Calculated properties

monoclinic RhGeTe (space group #14) by HSE06 hybrid DFT → calculated band-gap energy 0.68 eV
orthorhombic strontium lutetium oxide (SrLu2O4) (space group #63) by r²SCANh → calculated band-gap energy 4.41 eV
BaCuO2 (space group Cmcm) by r2SCAN meta-GGA → calculated band-gap energy 1.18 eV
B1 barium monosulfide by HSE06 hybrid DFT → calculated band-gap energy 3.14 eV; vs lab value: band gap = 3.78 eV (rock salt, indirect)
monoclinic Li2SO4·H2O (space group #4) by HSE06 hybrid DFT → calculated band-gap energy 7.82 eV
trigonal MnTaSb2 (space group #164) by r2SCAN meta-GGA → calculated band-gap energy 0.00 eV
Ba2AuBi (space group Fm-3m) by r²SCAN+rVV10 → calculated band-gap energy 0.70 eV
monoclinic Co2K2O5 (space group #15) by r²SCAN+U → calculated band-gap energy 1.78 eV